{"compound": "fluorite-type AuAl₂", "method": "PBEsol", "bulk resistivity at room temperature [μΩ-cm]": 5.7, "lab value": "resistivity 7.9 μΩ cm (face-centred cubic)"}